Crystal, Symmetry, Functional, Surface energy σ [J/m²]
(0001) Ga₁₀N₈O surface, No. 156, r²SCAN, 0.3